r²SCAN gives Nb_Ti in orthorhombic ordered Hf0.5Ti0.5O2 (P21212) (1-in-4 replacement) a net spin moment of the cell of 1 μB and a largest spin moment on one atom of 0.370 μB.